{"formula": "Q³ α-cristobalite SiO2(101) surface (4.9 SiOH nm⁻²)", "case": "band of the O-H stretch of weakly hydrogen-bonded OH bonded to Hf and Si (one mode per cell) at the reacting site after the step O-HfI3* + NH3 → O-HfI2(NH2)* + HI (earlier: HfI4 binds at O-H and loses I as HI), 1.6 nm² per periodic cell", "xc": "DFT-PBEsol", "remark": "not checked against measurements; another conformer than in r2SCAN+rVV10; the product may have lower forms", "infrared intensity (per cell, field normal to the surface) [km/mol]": 39}